{"compound": "WSTe", "space_group": "P6̄m2", "system": "P3m1 order with 30% unlike pairs", "method": "SCAN", "remark": "doubtful: it includes the strain energy of another functional's geometry", "energy relative to the P3̄m1 ordering with 10% unlike pairs [meV/atom]": 3.099}